monoclinic iron(III) sulfate, transition: Curie / HSE06 fit to orders, Monte Carlo / Curie temperature from HSE06 energy mapping 26 K; vs lab value: Curie temperature = 28.8 K (monoclinic, L-type ferrimagnetic ordering temperature)